When TaCo2Al5 in I4/mmm is calculated with DFT-r2SCAN, the root mean square Fermi velocity is 3.62 10⁵ m/s, the plasma frequency for light polarized along a is 1.74 eV, the plasma frequency ωp along b is 1.74 eV and the unscreened plasma frequency along c is 2.00 eV.